DFT results

Task: estimate the r2SCAN+rVV10 result for Si(OEt)4 adsorbed on bare InP(110) (0.68 intact molecules per nm²).
Answer: net Bader charge on the adsorbate -0.04 e and vacuum level shift on adsorption -1.17 eV

Task: estimate the scalar-relativistic Hartree-Fock result for an isolated pair of neutral Br and Cd atoms (lowest electronic state found, head-on collision, by centre-of-mass energy) (remark: not checked against measurements).
Answer: distance of closest approach (at 1000 eV) 0.663 Å and distance of closest approach (at 3000 eV) 0.4697 Å